Computed values

1. Cu3Sn in P63/mmc, hexagonal: vdW-DF-cx mean density of states in a window of roughly ±0.2 eV centred on E_F 0.246 states/eV per atom